Calculated properties

| crystal | case | functional | remark | adsorption energy prior to reaction, negative for binding [eV] | E(separated products) − E(separated reactants) [eV] | reaction energy ΔE, separated reactants → adsorbed products (before desorption) [eV] | desorption energy of the gaseous product [eV] |
|---|---|---|---|---|---|---|---|
| OH-terminated α-cristobalite SiO2(101), 4.9 single SiOH/nm² | reaction O-H* + Ni(dmamp)2 → O-Ni(dmamp)* + Hdmamp (first ligand exchange; dmamp = 1-dimethylamino-2-methyl-2-propoxo), periodic surface cell, 1.63 nm² | ωB97M-V//r2SCAN+rVV10 | not checked against measurements | -1.86 | -0.50 | -1.73 | 1.23 |